Calculations on a neutral La vacancy in La3Rh2AgIn3 (P31m, #157) (simulation box of 27 atoms) with GGA-PBEsol yield a near-Fermi-level density of states (DOS, window half-width ≈ 0.4 eV) of 0.656 states/eV per atom.
Calculations on substitutional Na on the Rb site in ordered Cs1.5Rb0.5KBi (P3m1, #156) (site fraction 1/4) with GGA-PBEsol yield a near-Fermi-level density of states (DOS, window half-width ≈ 0.4 eV) of 0.760 states/eV per atom.
Calculations on neutral antisite Pt on the Y sublattice in SrYPt2P2 (P-3m1, #164) (simulation box of 24 atoms) with GGA-PBEsol yield a near-Fermi-level density of states (DOS, window half-width ≈ 0.4 eV) of 0.415 states/eV per atom.
Calculations on substitutional Be on the Ru site in CsCl-type RuAl (site fraction 1/16) with GGA-PBEsol yield a near-Fermi-level density of states (DOS, window half-width ≈ 0.4 eV) of 0.694 states/eV per atom.
With r²SCAN, we obtain for neutral interstitial Al in Sr2Zn3Al4Si (P-4m2, #115) (simulation box of 30 atoms) a near-Fermi-level density of states (DOS, window half-width ≈ 0.4 eV) of 0.296 states/eV per atom.
With r²SCAN, we obtain for a neutral Ti-on-Nb antisite in TiNbMo6 (Amm2) (32-atom cell) a near-Fermi-level density of states (DOS, window half-width ≈ 0.4 eV) of 0.666 states/eV per atom.
With HSE06, we obtain for La2Pd4InAl3 (C222) a near-Fermi-level density of states (DOS, window half-width ≈ 0.4 eV) of 0.548 states/eV per atom.
With HSE12, we obtain for Ca3Cu4Ga4 (I-43m, #217) a near-Fermi-level density of states (DOS, window half-width ≈ 0.4 eV) of 0.338 states/eV per atom.
Calculations on Pb substituting for Sn in Pd2Sn (Pnma) (1 in 8) with r2SCAN+SOC yield a near-Fermi-level density of states (DOS, window half-width ≈ 0.4 eV) of 0.343 states/eV per atom.
Calculations on ordered GaP0.5As0.5 (P4/mmm, #123) with LDA yield a near-Fermi-level density of states (DOS, window half-width ≈ 0.4 eV) of 0.485 states/eV per atom.
Calculations on Sc substituting for Yb in Yb3PbO (Pm-3m) (8.33% Sc) with r²SCAN (remark: doubtful: the average over energy may be far from the value at the Fermi level itself, and can even change the other way) yield a near-Fermi-level density of states (DOS, window half-width ≈ 0.4 eV) of 1.922 states/eV per atom.
Calculations on YScAsTe (Cm) with r2SCAN+D3(BJ)-ATM+SOC yield a near-Fermi-level density of states (DOS, window half-width ≈ 0.4 eV) of 0.431 states/eV per atom.